Calculations on an isolated pair of neutral Be and Fe atoms (lowest electronic state found, relative to the separate atoms) with scalar-relativistic MP2 (remark: not checked against measurements; less sure, as one determinant describes the pair poorly) yield a potential energy of interaction with the atoms 1.4 Å apart of 1.973 eV.

With scalar-relativistic Hartree-Fock, we obtain for a pair of neutral K and Tc atoms in vacuum (state: lowest found, energy reference: free atoms) (remark: not checked against measurements) a potential energy of interaction with the atoms 0.6 Å apart of 849.6 eV, a potential energy of interaction with the atoms 0.7 Å apart of 518.0 eV, a potential energy of interaction with the atoms 0.8 Å apart of 316.4 eV, a potential energy of interaction with the atoms 0.9 Å apart of 194.8 eV, a potential energy of interaction with the atoms 1 Å apart of 125.6 eV and a potential energy of interaction with the atoms 1.1 Å apart of 83.91 eV.

Calculations on an isolated pair of neutral Xe and Au atoms (lowest electronic state found, relative to the separate atoms) with scalar-relativistic r2SCAN (remark: not checked against measurements) yield a potential energy of interaction with the atoms 1.5 Å apart of 40.81 eV, a potential energy of interaction with the atoms 1.6 Å apart of 26.78 eV, a potential energy of interaction with the atoms 1.8 Å apart of 11.29 eV, a potential energy of interaction with the atoms 2 Å apart of 4.489 eV, a potential energy of interaction with the atoms 2.2 Å apart of 1.601 eV and a potential energy of interaction with the atoms 2.4 Å apart of 0.443 eV.

Calculations on an isolated pair of neutral F and La atoms (lowest electronic state found, relative to the separate atoms) with scalar-relativistic ωB97M-V (remark: not checked against measurements; the basis may hold a barely bound electron too tightly) yield a potential energy of interaction with the atoms 0.35 Å apart of 2543.3 eV.

With scalar-relativistic LDA, we obtain for a pair of neutral In and Re atoms in vacuum (state: lowest found, energy reference: free atoms) (remark: not checked against measurements) a potential energy of interaction with the atoms 0.4 Å apart of 8109.4 eV, a potential energy of interaction with the atoms 0.45 Å apart of 5600.2 eV, a potential energy of interaction with the atoms 0.5 Å apart of 3983.4 eV, a potential energy of interaction with the atoms 0.6 Å apart of 2168.5 eV, a potential energy of interaction with the atoms 0.7 Å apart of 1240.0 eV and a potential energy of interaction with the atoms 0.8 Å apart of 725.3 eV.

Calculations on a pair of neutral Sb and I atoms in vacuum (state: lowest found, energy reference: free atoms) with scalar-relativistic MP2 (remark: not checked against measurements) yield a potential energy of interaction with the atoms 1.4 Å apart of 63.26 eV, a potential energy of interaction with the atoms 1.5 Å apart of 43.22 eV, a potential energy of interaction with the atoms 1.6 Å apart of 29.21 eV, a potential energy of interaction with the atoms 1.8 Å apart of 12.30 eV, a potential energy of interaction with the atoms 2 Å apart of 3.946 eV and a potential energy of interaction with the atoms 2.2 Å apart of 0.013 eV.

With scalar-relativistic Hartree-Fock, we obtain for a pair of neutral Sc and Os atoms in vacuum (state: lowest found, energy reference: free atoms) (remark: not checked against measurements; lacks spin-orbit coupling, which matters here) a potential energy of interaction with the atoms 1 Å apart of 137.3 eV, a potential energy of interaction with the atoms 1.1 Å apart of 84.30 eV, a potential energy of interaction with the atoms 1.2 Å apart of 51.82 eV, a potential energy of interaction with the atoms 1.3 Å apart of 31.59 eV, a potential energy of interaction with the atoms 1.4 Å apart of 19.16 eV and a potential energy of interaction with the atoms 1.5 Å apart of 11.81 eV.

With scalar-relativistic MP2, we obtain for an isolated pair of neutral Be and Cl atoms (lowest electronic state found, relative to the separate atoms) (remark: not checked against measurements) a potential energy of interaction with the atoms 0.3 Å apart of 770.0 eV, a potential energy of interaction with the atoms 0.35 Å apart of 541.2 eV, a potential energy of interaction with the atoms 0.4 Å apart of 388.2 eV, a potential energy of interaction with the atoms 0.45 Å apart of 284.5 eV, a potential energy of interaction with the atoms 0.5 Å apart of 213.5 eV and a potential energy of interaction with the atoms 0.6 Å apart of 129.1 eV.

Calculations on a pair of neutral Li and Ca atoms in vacuum (state: lowest found, energy reference: free atoms) with scalar-relativistic CCSD(T) (remark: not checked against measurements) yield a potential energy of interaction with the atoms 0.3 Å apart of 673.5 eV, a potential energy of interaction with the atoms 0.35 Å apart of 471.8 eV, a potential energy of interaction with the atoms 0.4 Å apart of 339.3 eV, a potential energy of interaction with the atoms 0.45 Å apart of 250.8 eV, a potential energy of interaction with the atoms 0.5 Å apart of 190.8 eV and a potential energy of interaction with the atoms 0.6 Å apart of 119.7 eV.

Calculations on an isolated pair of neutral Sr and Te atoms (lowest electronic state found, relative to the separate atoms) with scalar-relativistic r2SCAN (remark: not checked against measurements) yield a potential energy of interaction with the atoms 2.2 Å apart of 0.279 eV, a potential energy of interaction with the atoms 2.4 Å apart of -1.935 eV and a potential energy of interaction with the atoms 2.6 Å apart of -2.863 eV.

Calculations on a pair of neutral F and Hf atoms in vacuum (state: lowest found, energy reference: free atoms) with scalar-relativistic CCSD(T) (remark: not checked against measurements; lacks spin-orbit coupling, which matters here) yield a potential energy of interaction with the atoms 1.4 Å apart of 0.307 eV, a potential energy of interaction with the atoms 1.5 Å apart of -3.325 eV and a potential energy of interaction with the atoms 1.6 Å apart of -5.403 eV.

With scalar-relativistic PBE0, we obtain for a pair of neutral Cu and Xe atoms in vacuum (state: lowest found, energy reference: free atoms) (remark: not checked against measurements) a potential energy of interaction with the atoms 1.3 Å apart of 42.99 eV, a potential energy of interaction with the atoms 1.4 Å apart of 28.16 eV, a potential energy of interaction with the atoms 1.5 Å apart of 18.46 eV, a potential energy of interaction with the atoms 1.6 Å apart of 12.05 eV, a potential energy of interaction with the atoms 1.8 Å apart of 5.023 eV and a potential energy of interaction with the atoms 2 Å apart of 2.026 eV.